First-principles data

r2SCAN meta-GGA run on Σ3 (111)[1-10] symmetric tilt grain boundary in CsCl-type IrAl (remark: not checked against measurements) finished: grain-boundary energy γGB = 1.556 J/m2, excess volume per area, ΔV/A = 0.63 Å
r2SCAN meta-GGA run on Σ31 (7-32)[11-2] symmetric tilt grain boundary in bcc Mo (remark: this method missed its lab check) finished: grain-boundary energy γGB = 2.084 J/m2, excess volume per area, ΔV/A = 0.26 Å